{"compound": "tetragonal Mg3CaSr2", "space_group": "P4/mmm", "system": "(110) surface plane, 5.7 Å film", "method": "DFT-r2SCAN", "⟨d_NN⟩ [Å]": 3.371, "vertical distance between the film's topmost and bottommost nuclei [Å]": 4.078, "minimum nearest-neighbour distance [Å]": 3.260}
{"compound": "tetragonal Cu2Pt3Mo", "space_group": "P4/mmm", "system": "(110) surface plane, 11.7 Å film", "method": "DFT-r2SCAN", "⟨d_NN⟩ [Å]": 2.622, "vertical distance between the film's topmost and bottommost nuclei [Å]": 9.733, "minimum nearest-neighbour distance [Å]": 2.580}
{"compound": "TiV", "space_group": "P4/nmm", "system": "(001) surface, 19.3 Å film", "method": "DFT-r2SCAN", "⟨d_NN⟩ [Å]": 2.614, "vertical distance between the film's topmost and bottommost nuclei [Å]": 17.43, "minimum nearest-neighbour distance [Å]": 2.508}
{"compound": "tetragonal PtIr5", "space_group": "P4/mmm", "system": "(110) surface plane, 5.8 Å film", "method": "DFT-r2SCAN", "⟨d_NN⟩ [Å]": 2.651, "vertical distance between the film's topmost and bottommost nuclei [Å]": 3.818, "minimum nearest-neighbour distance [Å]": 2.628}
{"compound": "monoclinic ordered Ga0.6Al0.4P0.2As0.8", "space_group": "Cm", "system": "(010) surface plane, 6.0 Å film", "method": "DFT-HSE06", "⟨d_NN⟩ [Å]": 2.406, "vertical distance between the film's topmost and bottommost nuclei [Å]": 4.501, "minimum nearest-neighbour distance [Å]": 2.324}
{"compound": "orthorhombic V5Ge", "space_group": "Cmmm", "system": "(100) surface plane, 6.2 Å film", "method": "DFT-r2SCAN", "⟨d_NN⟩ [Å]": 2.527, "vertical distance between the film's topmost and bottommost nuclei [Å]": 4.191, "minimum nearest-neighbour distance [Å]": 2.490}
{"compound": "CoNi4", "space_group": "C2/m", "system": "(100) surface, 3.5 Å film", "method": "DFT-PBEsol", "⟨d_NN⟩ [Å]": 2.361, "vertical distance between the film's topmost and bottommost nuclei [Å]": 2.566, "minimum nearest-neighbour distance [Å]": 2.358}
{"compound": "monoclinic HgK2Cl4", "space_group": "C2/m", "system": "(010) surface plane, 4.2 Å film", "method": "DFT-HSE06", "⟨d_NN⟩ [Å]": 2.651, "vertical distance between the film's topmost and bottommost nuclei [Å]": 3.713, "minimum nearest-neighbour distance [Å]": 2.474}
{"compound": "InNbS2", "system": "(11-20)-oriented film, about 8 Å thick, with Sb for the outermost Nb", "method": "DFT-PBEsol", "⟨d_NN⟩ [Å]": 2.542, "height difference Δz between the highest and lowest atoms [Å]": 6.999, "substituent–host nearest-neighbor distance in the film [Å]": 2.542}
{"compound": "Ca2In3", "space_group": "Fdd2", "system": "(100) surface, 8.1 Å film", "method": "DFT-r2SCAN", "⟨d_NN⟩ [Å]": 3.055, "vertical distance between the film's topmost and bottommost nuclei [Å]": 6.596, "minimum nearest-neighbour distance [Å]": 2.913}
{"compound": "tetragonal Mn5WTi4", "space_group": "P4/mmm", "system": "(110) surface plane, 8.3 Å film", "method": "DFT-PBEsol", "⟨d_NN⟩ [Å]": 2.483, "vertical distance between the film's topmost and bottommost nuclei [Å]": 6.359, "minimum nearest-neighbour distance [Å]": 2.425}
{"compound": "orthorhombic NiB", "space_group": "Pnma", "system": "(001) surface plane, 11.8 Å film", "method": "DFT-r2SCAN", "⟨d_NN⟩ [Å]": 1.903, "vertical distance between the film's topmost and bottommost nuclei [Å]": 10.53, "minimum nearest-neighbour distance [Å]": 1.641}
{"compound": "monoclinic Zn2Au2Ni", "space_group": "C2/m", "system": "(001) surface plane, 5.3 Å film", "method": "DFT-r2SCAN", "⟨d_NN⟩ [Å]": 2.487, "vertical distance between the film's topmost and bottommost nuclei [Å]": 3.153, "minimum nearest-neighbour distance [Å]": 2.451}
{"compound": "AgAl8", "space_group": "I4/mmm", "system": "(001) surface, 8.0 Å film", "method": "DFT-r2SCAN", "⟨d_NN⟩ [Å]": 2.793, "vertical distance between the film's topmost and bottommost nuclei [Å]": 6.170, "minimum nearest-neighbour distance [Å]": 2.779}
{"compound": "rhombohedral Pt3Te2", "space_group": "R32", "system": "(10-10) surface plane, 7.8 Å film", "method": "DFT-r2SCAN", "⟨d_NN⟩ [Å]": 2.565, "vertical distance between the film's topmost and bottommost nuclei [Å]": 7.138, "minimum nearest-neighbour distance [Å]": 2.529}
{"compound": "tetragonal CuNi3Fe2", "space_group": "P4/mmm", "system": "(101) surface plane, 12.1 Å film", "method": "DFT-r2SCAN", "⟨d_NN⟩ [Å]": 2.443, "vertical distance between the film's topmost and bottommost nuclei [Å]": 11.17, "minimum nearest-neighbour distance [Å]": 2.375}
{"compound": "monoclinic Ir6MnTi5", "space_group": "P2/m", "system": "(001) surface plane, 19.8 Å film", "method": "DFT-PBEsol", "remark": "not the ground state", "⟨d_NN⟩ [Å]": 2.599, "vertical distance between the film's topmost and bottommost nuclei [Å]": 17.82, "minimum nearest-neighbour distance [Å]": 2.501}
{"compound": "trigonal SrRa2Po3", "space_group": "P-3m1", "system": "(10-10) surface plane, 13.1 Å film", "method": "DFT-PBEsol", "⟨d_NN⟩ [Å]": 3.385, "minimum nearest-neighbour distance [Å]": 3.232}
{"compound": "tetragonal Ga2AgAsSe2", "space_group": "I-4m2", "system": "(100) surface plane, 8.0 Å film", "method": "DFT-r2SCAN", "⟨d_NN⟩ [Å]": 2.430, "vertical distance between the film's topmost and bottommost nuclei [Å]": 6.803, "minimum nearest-neighbour distance [Å]": 2.309}
{"compound": "orthorhombic Zn5PtLa6", "space_group": "Cmmm", "system": "(100) surface plane, 7.8 Å film", "method": "DFT-r2SCAN", "⟨d_NN⟩ [Å]": 3.107, "vertical distance between the film's topmost and bottommost nuclei [Å]": 5.349, "minimum nearest-neighbour distance [Å]": 2.855}
{"compound": "HfCdF6", "system": "(001)-oriented film, about 8 Å thick, with Br for the outermost F", "method": "DFT-PBEsol", "⟨d_NN⟩ [Å]": 2.104, "height difference Δz between the highest and lowest atoms [Å]": 9.635, "substituent–host nearest-neighbor distance in the film [Å]": 2.501}
{"compound": "LiScI4", "space_group": "C2/m", "system": "sheet, 4 layers", "method": "HSE06+D3", "⟨d_NN⟩ [Å]": 2.874, "height difference Δz between the highest and lowest atoms [Å]": 23.97, "avg. interlayer spacing [Å]": 6.850}
{"compound": "AuY", "system": "(100)-oriented film, about 11 Å thick, with Pd for the outermost Au", "method": "DFT-PBEsol", "⟨d_NN⟩ [Å]": 2.885, "height difference Δz between the highest and lowest atoms [Å]": 8.899, "substituent–host nearest-neighbor distance in the film [Å]": 2.807}
{"compound": "orthorhombic Mn3Si", "space_group": "Pmmn", "system": "(001) surface plane, 8.5 Å film", "method": "DFT-PBEsol", "remark": "doubtful", "⟨d_NN⟩ [Å]": 2.406, "vertical distance between the film's topmost and bottommost nuclei [Å]": 6.689, "minimum nearest-neighbour distance [Å]": 2.382}
{"compound": "tetragonal Rh2SmGe2", "space_group": "I4/mmm", "system": "(100) surface plane, 8.2 Å film", "method": "DFT-PBEsol", "⟨d_NN⟩ [Å]": 2.550, "vertical distance between the film's topmost and bottommost nuclei [Å]": 6.418, "minimum nearest-neighbour distance [Å]": 2.395}
{"compound": "Ta3Si", "space_group": "I-4", "system": "(110) surface, 14.4 Å film", "method": "DFT-r2SCAN", "⟨d_NN⟩ [Å]": 2.593, "vertical distance between the film's topmost and bottommost nuclei [Å]": 12.58, "minimum nearest-neighbour distance [Å]": 2.545}
{"compound": "TaNi4P2", "space_group": "P42/mnm", "system": "(001) surface, 8.7 Å film", "method": "DFT-r2SCAN", "⟨d_NN⟩ [Å]": 2.250, "vertical distance between the film's topmost and bottommost nuclei [Å]": 7.204, "minimum nearest-neighbour distance [Å]": 2.174}
{"compound": "tetragonal AuZr8", "space_group": "I4/mmm", "system": "(001) surface plane, 4.2 Å film", "method": "DFT-r2SCAN", "⟨d_NN⟩ [Å]": 2.914, "vertical distance between the film's topmost and bottommost nuclei [Å]": 2.085, "minimum nearest-neighbour distance [Å]": 2.857}
{"compound": "tetragonal AuBa2O4", "space_group": "I4/mmm", "system": "(001) surface plane, 19.3 Å film", "method": "DFT-r2SCAN", "⟨d_NN⟩ [Å]": 2.235, "vertical distance between the film's topmost and bottommost nuclei [Å]": 17.10, "minimum nearest-neighbour distance [Å]": 2.031}
{"compound": "orthorhombic ordered In0.5Ga0.5As0.5Sb0.5", "space_group": "P2221", "system": "(110) surface plane, 17.3 Å film", "method": "DFT-r2SCAN", "⟨d_NN⟩ [Å]": 2.571, "vertical distance between the film's topmost and bottommost nuclei [Å]": 16.07, "minimum nearest-neighbour distance [Å]": 2.450}
{"compound": "hexagonal BiSeBr", "space_group": "P63mc", "system": "2D slab, 3 layers", "method": "HSE06+D3", "⟨d_NN⟩ [Å]": 2.906, "height difference Δz between the highest and lowest atoms [Å]": 16.67, "avg. interlayer spacing [Å]": 6.621}
{"compound": "monoclinic NiIrCr", "space_group": "P21/m", "system": "(010) surface plane, 10.4 Å film", "method": "DFT-r2SCAN", "⟨d_NN⟩ [Å]": 2.473, "vertical distance between the film's topmost and bottommost nuclei [Å]": 8.301, "minimum nearest-neighbour distance [Å]": 2.424}